Ta3Te2 (space group I4/mmm) / rev-vdW-DF2 / total magnetic moment per atom 0.00 Bohr magnetons per atom
Sc3VO (space group P4/mmm) / r2SCAN / total magnetic moment per atom 0.00 Bohr magnetons per atom
Mg3Au2Hg (space group P4/mmm) / r2SCAN / total magnetic moment per atom 0.00 Bohr magnetons per atom
Nd3Co2B2N3 (space group I4/mmm) / r2SCAN (remark: 4f moments left out) / total magnetic moment per atom 0.00 Bohr magnetons per atom
MgAgIn14 (space group P4/mmm) / r2SCAN / total magnetic moment per atom 0.00 Bohr magnetons per atom
Sc4In2O9 (space group P-3c1) / HSE06 / total magnetic moment per atom 0.00 Bohr magnetons per atom
Sc5As2 (space group C2/c) / r2SCAN (remark: the magnetic order is undecided) / total magnetic moment per atom 0.21 Bohr magnetons per atom
trimolybdenum silicide (space group P42/nbc) / r2SCAN / total magnetic moment per atom 0.00 Bohr magnetons per atom
NaCd4P3 (space group R-3m) / r2SCAN+rVV10 / total magnetic moment per atom 0.00 Bohr magnetons per atom
AlSiP3 (space group Pnma) / r2SCANh / total magnetic moment per atom 0.00 Bohr magnetons per atom
HoMgSn (space group I4/mmm) / r2SCAN (remark: 4f moments left out) / total magnetic moment per atom 0.00 Bohr magnetons per atom
Th3Ru2Al4 (space group P-62m) / r2SCAN / total magnetic moment per atom 0.00 Bohr magnetons per atom
ordered Mg0.25Hg0.75S (space group P-43m) / r2SCAN+rVV10 / total magnetic moment per atom 0.00 Bohr magnetons per atom
CaNi2Ge2 (space group I4/mmm) / PBEsol / total magnetic moment per atom 0.00 Bohr magnetons per atom
Fe8Pt (space group I4/mmm) / r2SCAN / total magnetic moment per atom 2.49 Bohr magnetons per atom
Ba3Ti3O8 (space group C2/m) / r2SCAN (remark: the magnetic order is undecided) / total magnetic moment per atom 0.14 Bohr magnetons per atom
Pb2Ti3O8 (space group C2/m) / r2SCAN / total magnetic moment per atom 0.00 Bohr magnetons per atom
Mg2GaSbN4 (space group Pc) / r2SCAN / total magnetic moment per atom 0.00 Bohr magnetons per atom
ZrMoGe (space group Pnma) / r2SCAN / total magnetic moment per atom 0.00 Bohr magnetons per atom
AlSiSe3 (space group P-31m) / r2SCAN+rVV10 / total magnetic moment per atom 0.00 Bohr magnetons per atom
Sr4Cu2O7 (space group Cmmm) / r2SCAN+rVV10 / total magnetic moment per atom 0.00 Bohr magnetons per atom
Fe2TiSi (space group Fm-3m) / r2SCAN+rVV10 / total magnetic moment per atom 0.00 Bohr magnetons per atom
Ho2ZnSb4 (space group P-4m2) / r2SCAN+rVV10 (remark: 4f moments left out) / total magnetic moment per atom 0.00 Bohr magnetons per atom
CsNa6Hg4 (space group P4/mmm) / r2SCAN / total magnetic moment per atom 0.00 Bohr magnetons per atom
Sc7Ge2Te2 (space group Imm2) / r2SCAN+rVV10 / total magnetic moment per atom 0.00 Bohr magnetons per atom
Sr2Mn(OH)6 (space group P21/c) / r2SCAN+U / total magnetic moment per atom 0.00 Bohr magnetons per atom
AgIn2PSe2 (space group I-4m2) / r2SCAN+rVV10 / total magnetic moment per atom 0.00 Bohr magnetons per atom
pyrochlore Cd2Ru2O7 / r2SCAN / total magnetic moment per atom 0.00 Bohr magnetons per atom
Ca2ScO3 (space group Immm) / r2SCAN / total magnetic moment per atom 0.00 Bohr magnetons per atom
TaWS4 (space group P-6m2) / rev-vdW-DF2 / total magnetic moment per atom 0.00 Bohr magnetons per atom
CoOs (space group Pmma) / r2SCAN / total magnetic moment per atom 0.00 Bohr magnetons per atom
Co5Ni (space group P-62m) / r2SCAN / total magnetic moment per atom 1.58 Bohr magnetons per atom